First-principles data

Task: estimate the DFT (r2SCAN) result for Ta₂WCo₅Ni₄ [Pmm2, No. 25] (remark: doubtful: it includes the strain energy of another functional's geometry).
Answer: enthalpy of formation -0.09 eV/atom

Q: What does DFT (PBEsol) give for Nb₃Cr₂Mo₄ [P3̄m1, No. 164]?
A: The enthalpy of formation is 0.02 eV/atom.

Q: What does hybrid DFT (HSE06) give for Sn2Se3 [C2/c] (remark: doubtful: it includes the strain energy of another functional's geometry)?
A: The enthalpy of formation is -0.25 eV/atom.

Task: estimate the SCAN result for Mg₂NiO₄ [Imma, No. 74] (remark: doubtful: it includes the strain energy of another functional's geometry).
Answer: enthalpy of formation -2.18 eV/atom